Calculated properties

compound; symmetry; case; theory; remark; result
SrLa2Ag; P4mm; (110) surface, 10.6 Å film; GGA-PBEsol; -; surface energy 0.67 J/m²
Mg2Y3; P4/mmm; -; BEEF-vdW; -; density of states within about 0.2 eV of the Fermi level 1.355 states/eV per atom
Cr3Si-type V3Ni; -; substitutional Ti impurity at the vanadium site (Ti_V), 1 of 24 replaced; r2SCAN+SOC; -; density of states within about 0.4 eV of the Fermi level 1.226 states/eV per atom
zirconium trialuminide (ZrAl3); C2/m; neutral H interstitial (H_i), Al-rich case, periodic cell with 32 atoms; r2SCAN meta-GGA; -; formation energy 0.41 eV
Tl2Cr2PbO8; R-3m; neutral O-site vacancy (VO) (site 1 of 2), 26-atom host supercell; r2SCAN meta-GGA; doubtful; largest spin moment on one atom 1.586 μB
Au2InSn3; P-6m2; -; WC; -; density of states within about 0.4 eV of the Fermi level 0.452 states/eV per atom
NaGeP; P3m1; neutral Kr interstitial, 72-atom cell, from the pure elements; r2SCAN meta-GGA; -; formation energy 2.77 eV
InGa4AsSb4; Cm; -; HISS; -; calculated gap between filled and empty levels 0.851 eV